DFT results

Q: What does r²SCAN+rVV10 give for a surface Ag atom (bonded to 9 Ag, and to Zn of the adsorbate; level with the adsorbate-free surface's top heavy atom; one of 3 alike) beside the adsorbed product of the step ZnEt2 → ZnEt* + Et* on bare Ag(111) (coverage 0.87 per nm²) (remark: the product may have lower forms)?
A: The length of the shortest silver–silver bond is 2.87 Å, the largest bond length d(Ag–Ag) is 2.94 Å and the d(Ag–Zn_ads) is 2.64 Å.